Computed values

amorphous Rh35Al65 (a-Rh35Al65), formed by rapid cooling of the melt by PBEsol (remark: a learned potential made the glass) -> typical dNN(Rh–Rh) 2.92 Å, typical distance from Rh to its nearest Al neighbor 2.45 Å, typical dNN(Al–Al) 2.66 Å
a-InGaZnO4 cooled at a rate of 3 × 10¹² K/s, O atom (bonded to 1 In, 1 Ga and 1 Zn; to 1 In, 1 Ga and 2 Zn without the defect; 2.69 Å from the defect) at an O vacancy (charge +2; the missing O was bonded to 1 In, 1 Ga and 1 Zn; nearest metals Zn at 2.3 Å, Zn at 2.8 Å, Ga at 3.0 Å, Ga at 3.0 Å and In at 3.2 Å) by r2SCAN (remark: such values missed their lab check; a learned potential made the glass) -> electric quadrupole coupling constant C_Q of the O-17 nucleus 4.59 MHz, EFG asymmetry parameter η 0.55
MFM capacitor at 0 V (ferroelectric: tetragonal P4mm KNbO3 (001), both electrodes: Rh (001)), 17 cation planes thick, ending in KO, fcc Rh strained to fit the film, abrupt single-domain model by r2SCAN+rVV10 (remark: not checked against measurements; a band edge is near the Fermi level in r2SCAN+rVV10, so carriers may spill into the film) -> E⊥ in the film (normal to the film plane, negative if opposing P) -2.0 MV/cm
m-ZrO2 (space group P21/c) with substitutional Al at 12.5% and Ge at 6.25% of cation sites plus charge-compensating vacancies at 3.12% of O sites, relaxed lattice parameters and positions (zero stress), one Zr26Al4Ge2O62 SQS, no configurational averaging by HSE06 (remark: not checked against measurements) -> calculated bandgap (counting any defect levels) 5.16 eV
GaN [P63mc], Fe on Ga's site at the I2 stacking fault on (0001), charge 0 by r2SCAN -> magnetic moment of Fe at the site nearest the fault plane 3.89 Bohr magnetons, m_Fe away from the fault (bulk-like site) 3.91 Bohr magnetons
cubic AlNi [Pm-3m, #221], randomly distributed Ni vacancies, concentration 12% on the nickel sublattice, 6.1 per 100 sites overall by PBEsol -> crystallographic density Dx 5.65 g/cm³, volume dilatation referred to a perfect lattice of as many sites (uncertain by no less than 0.5 percentage points) -1.2 %
amorphous 1:3:2 indium-gallium-zinc oxide, O atom (bonded to 2 Ga and 1 Zn; 2.84 Å from the defect) at an O vacancy holding one H (charge +1; as H on metal; the missing O was bonded to 3 Ga; nearest metals Ga at 1.7 Å, Ga at 1.9 Å, Ga at 2.0 Å, Zn at 3.5 Å and Zn at 3.5 Å) by r2SCAN (remark: such values missed their lab check; a learned potential made the glass) -> electric quadrupole coupling constant C_Q of the O-17 nucleus 5.28 MHz, EFG asymmetry parameter η 0.51
surface decomposition of SiH3* to SiH2* + H* on the Si termination of Mo3Si(110) by RPBE//rev-vdW-DF2 (remark: not checked against measurements) -> ΔEr (each adsorbed species calculated separately) 0.14 eV
ZnCl2 crystal, layered, space group P42/nmc, Z = 2 per primitive cell by rev-vdW-DF2 -> mass per unit volume 3.122 g/cm³, lattice constant a 3.681 Å, lattice constant c 10.700 Å, lowest zone-centre optical phonon wavenumber 37 cm-1
Ta(CH3O)3(ads) → Ta(CH3O)2(ads) + CH3O(ads) on Al3Ta(110) with Al termination by RPBE//rev-vdW-DF2 -> energy barrier for the surface reaction from the adsorbed initial state 0.64 eV
aqueous cleavage of the Ge-Ge bond of GeH2(GeH3)-GeH3 (a cluster model of germanium) by HF with HCl, 1 M pre-complexed etchant, +3 explicit H2O, direct reaction, no adduct formed by ωB97M-V/SMD//B3LYP-D4 (remark: this method missed its lab check) -> ΔE_elec of the reactant complex vs. separated reactants -29.7 kJ/mol, electronic energy of the transition state relative to the separated reactants (Ge-F forms, Ge-Ge breaks and 2 H transfers) 118.1 kJ/mol, electronic energy of the exit-channel complex relative to the separated-reactant asymptote -25.4 kJ/mol
SiBCN (amorphous, 8 at% H, model formula Si28B24N54C8H10), reaction Si-N + HF → Si-F + H-N of one molecule with one Si-N bond, at one 1.86 Å bond picked for a low transition state, with the attacked Si bonded to 3 N and 1 C, and the leaving N to 3 Si at angles of 107° and 119° to the bond, before the molecule comes by r2SCAN+rVV10 (remark: the glass is a bond-switching model) -> Bader charge on the attacked Si atom 2.89 e, Bader effective charge of the departing N atom -2.25 e